Simulation summary

Calculations on V_Hf–Ti_Hf in monoclinic hafnia with HSE06 hybrid DFT (remark: the host may rearrange around Ti_Hf–v_Hf(-2); Ti_Hf–v_Hf can rearrange into a lower defect) yield a net spin moment (charge -2) of 0 μB. Calculations on V_Sb–Te_Sb in cubic gallium antimonide with HSE06 hybrid DFT (remark: the host may rearrange around Te_Sb–v_Sb(+2); Te_Sb–v_Sb can rearrange into a lower defect) yield a net spin moment (charge +2) of 0 μB. With HSE06 hybrid DFT, we obtain for Sr on Zr's site in monoclinic ZrO2 [P21/c] (remark: the host may rearrange around Sr_Zr(0)) a net spin moment (charge 0) of 0 μB. Calculations on the Ga_Al defect in 2H-aluminum nitride with HSE06 hybrid DFT yield a net spin moment (charge 0) of 0 μB.